Measurements on InAs (F-43m) find a work function of 4.9 eV (single crystal, (110) face, n-type). Within LDA, a (1 1 0)-oriented surface of rock-salt indium monoarsenide (16.0 Å film) is found to have an E_vac − EF of 4.78 eV. A neutral S interstitial in HfGaS (P4/nmm) (48-atom cell, from the pure elements) was studied in PET-OMat-S (machine-learned potential), where its energy of formation equals 1.70 eV. A v_Tl^× center in cubic perovskite thallium manganese trichloride (Pm-3m) (30-atom cell) was studied in r2SCAN+rVV10, where its calculated largest Eg near the Fermi energy equals 2.766 eV and its calculated energy gap between occupied and unoccupied states equals 0.000 eV. Within r2SCAN, monoclinic Mg4SnTe4Se (Cm) is found to have a reciprocal of the direction-averaged inverse hole effective mass of 1.153 m0 and an enthalpy of mixing ΔH_mix from the Imm2 end members Mg4SnTe5 and Mg4SnSe5 of -4.625 meV per atom. Within r2SCAN, a Cd_In center in rhombohedral AISe (AgInSe2) (R-3m) (1 in 7) is found to have a substitution energy E_sub of 0.58 eV. Within rVV10, a Ge_Ta center (site 2 of 2) in 6R-tantalum(IV) selenide (1 in 8) is found to have an a-axis lattice constant of 3.569 angstrom, a lattice parameter c of 37.94 angstrom, an average bond length at the dopant site (6 nearest neighbors) of 2.784 angstrom and an atomic volume change ΔΩ/Ω0 of 2.486 %. Fe substituting for Co (site 2 of 3) in Co3NiSi2 (Pmn21) (1 in 12) was studied in PBEsol, where its substitution energy E_sub equals 0.24 eV. A v_Sn^× center in tetragonal Ag2CuSnSe4 (I-4) (32-atom cell, from the pure elements) was studied in HSE06 (remark: doubtful: it includes the strain energy of another functional's geometry), where its energy of formation equals 5.00 eV. Within r2SCAN+D3(BJ), monoclinic WMoS3Te (Pm) is found to have an atomic volume of 20.0 A^3/atom. A La_Nb center in cubic perovskite BaNbO3 (Pm-3m) (1 in 7) was studied in optB88-vdW (remark: doubtful: it includes the strain energy of another functional's geometry), where its substitution energy E_sub equals -0.44 eV. hexagonal Y2Ni3Cu (P63/mmc) was studied in PET-OMat-S (machine-learned potential), where its E_form equals -0.37 eV atom⁻¹. spinel Mg2VO4 was studied in vdW-DF-C09, where its electronic DOS in a window of about ±0.4 eV centered on the Fermi energy equals 0.368 states/eV per atom, its spin polarisation near the Fermi level equals 99.84 % and its largest on-site spin moment equals 0.946 μ_B.